DFT results

diffusion of the pair of substitutional Ti and a vacancy on Ni sites along the Σ3 (112)[1-10] symmetric tilt grain boundary in CsCl-type NiAl was studied in PBEsol (remark: not checked against measurements; may depend on the cell's width), where its segregation energy referenced to the identical defect in bulk NiAl (negative values favor segregation) equals -0.68 eV.